Computed values

r²SCAN+rVV10 gives the etch step (*Ge)(*Si)(*SiCl)SiCl → the surface without it + SiCl2(g) (SiCl2 leaving, with its neighbour's Cl; Ge in place of one of the site's Si neighbours) on dimer-reconstructed Si(100)-(2×1) surface with each dimer atom capped by one Cl (1.18 nm² surface cell) (remark: for the first to leave a perfect terrace) a zero-point correction to the reaction energy (to the separated products) of -0.13 eV.